Calculated properties

crystal, space group, system, theory, remark, result
NbSe2Br2, C2/m, "+3.6% biaxial strain in the (001) plane, other dimensions held", DFT-PBE, -, theoretical direct band gap 0.776 eV
Y2CoZn4Pb4, "Pmm2, orthorhombic", -, DFT-PBE, -, average volume per atom 22.4 Å³ per atom
ordered Cd0.5Hg0.5Se, "P3m1, trigonal", "uniaxial [1-100] strain of +1.5%, laterally clamped", DFT-PBE, -, strain energy E_s 1.109 meV atom⁻¹; tension-positive uniaxial stress 0.925 GPa
HfTi2NiSi4, "Pm, monoclinic", at a pressure of 15 GPa, DFT-PBE, -, N(E_F) 0.448 states/eV per atom
WCrO6, "P4/mmm, tetragonal", -, PET-MAD-S 1.6 (machine-learned potential), -, G_Hill 124.1 GPa; E_VRH 314.0 GPa; elastic stiffness constant C11 562.1 GPa; elastic stiffness constant C12 60.20 GPa; elastic stiffness constant C13 53.48 GPa; elastic stiffness constant C33 544.0 GPa
Sn5SiGe6, P3m1, -3% biaxial strain in the (11-20) plane, MS2, doubtful, strain energy E_s 19.65 meV atom⁻¹
HfZr2SnS8, "C2/m, monoclinic", -, DFT-PBE, -, smallest first-neighbour distance of tin 2.605 Å; first-shell Sn bond distance (max.) 2.609 Å
CdGePAs, "R3m, rhombohedral", -2% axial strain in the [0001] direction, DFT-PBEsol, -, average volume per atom 24.0 Å³ per atom